Computed values

compound; symmetry; system; experimental value; functional; remark; ΔHf [eV/atom]
Cu4Si2SeS5; Cm, no. 8; -; -; DFT-PBEsol; -; -0.46
Ti6MoCu; I4/mmm, no. 139; -; -; DFT-PBEsol; -; -0.05
ZnSnPAs; I212121; -; -; PBEsol+D3(BJ); doubtful: it includes the strain energy of another functional's geometry; -0.11
Rb2MgCl2I2; I4/mmm; -; -; DFT (r2SCAN); -; -1.98
Mg2Sc2Pd3Pt9; I4/mmm, no. 139; -; -; DFT (LDA); doubtful: it includes the strain energy of another functional's geometry; -0.80
HgZn4Te5; Imm2, no. 44; -; -; SG4; doubtful: it includes the strain energy of another functional's geometry; -0.30
PtPd8As2; C2/m, no. 12; -; -; MACE-MPA-0 (machine-learned potential); -; -0.23
Hf2VSnS8; P2/m; sheet, 1 layer; -; DFT (r2SCAN); doubtful: it includes the strain energy of another functional's geometry; -1.23
MoIr8; I4/mmm, no. 139; -; -; SG4; doubtful: it includes the strain energy of another functional's geometry; -0.15
TaV3Mn4Co8; Pm-3m, no. 221; -; -; MACE-MPA-0 (machine-learned potential); -; -0.10
BaZn2AlGa4; Immm, no. 71; -; -; PET-MAD-S 1.6 (machine-learned potential); -; -0.25
K2FeRuO6; R-3m, no. 166; -; -; DFT-PBEsol; -; -1.29
strontium arsenide (Sr3As2); Immm, no. 71; -; Sr3As2 (phase not stated): formation enthalpy = -147.3 kcal/mol (298 K); TM; doubtful: it includes the strain energy of another functional's geometry; -1.02
Hf2CN4; P-3m1, no. 164; -; -; r2SCAN+D3(BJ)-ATM; -; -1.34
Mo3Si4Ge2; C2, no. 5; -; -; MACE-MPA-0 (machine-learned potential); -; -0.33
In2PSb; I-42d, no. 122; -; -; DFT (r2SCAN); -; -0.28
CdHg3Se3S; R3m, no. 160; -; -; PBEsol+D3(BJ); doubtful: it includes the strain energy of another functional's geometry; -0.27
Ag2LiPO4; I-4, no. 82; -; -; DFT-PBEsol; -; -1.55
Au2Sn3; P6_3/mmc, no. 194; -; -; PET-MAD-S 1.6 (machine-learned potential); -; -0.10
Hf8Sn; I4/mmm; -; -; DFT (r2SCAN); -; -0.11
LaAgSeTe; P2_1/c, no. 14; -; -; hybrid DFT (HSE06); -; -1.42
Cs4ZnCdSb2H2; Pm; -; -; DFT-PBEsol; -; -0.33
In8AlGaAs10; Cm, no. 8; -; -; MACE-MPA-0+D3(BJ) (machine-learned potential); -; -0.21
RuPtO4; P2_1/c, no. 14; -; -; DFT (LDA); doubtful: it includes the strain energy of another functional's geometry; -1.18